First-principles data

1. Zn₂CdO₃ (P3m1, no. 156): r2SCAN+rVV10 heat of formation -1.5 eV atom⁻¹
2. Ge₃S₄Se₂ (P3m1, no. 156): r2SCAN+rVV10 heat of formation -0.3 eV atom⁻¹